First-principles data

Crystal	Symmetry	Case	Functional	Remark	Result
α-quartz silicon dioxide	P3221	Al_Si–Al_Si complex, charge -1, spin 1/2, about C1 symmetry, nucleus: O with 1 Si at 1.58 Å and 1 Al at 1.71 Å, 2.67 Å from the atom with the most spin	r2SCAN on HSE06 geometries	in a test radical the isotropic part was over 25% off the all-electron value	isotropic ¹⁷O hyperfine coupling a -15.4 MHz; axial ¹⁷O hyperfine coupling b (A∥ = a + 2b) -11.4 MHz
monoclinic hafnium dioxide	-	point defect C_O, charge +1, spin 1/2, on the O site with 3 Hf at a mean 2.08 Å, about C1 symmetry, nucleus: O with 3 Hf at 2.04 to 2.10 Å, 2.76 Å from the atom with the most spin	DD-PBE0 on HSE06 geometries	-	isotropic ¹⁷O hyperfine coupling a -11.1 MHz; axial ¹⁷O hyperfine coupling b (A∥ = a + 2b) -4.44 MHz; net spin on the atom (in its Voronoi cell) 0.028 electrons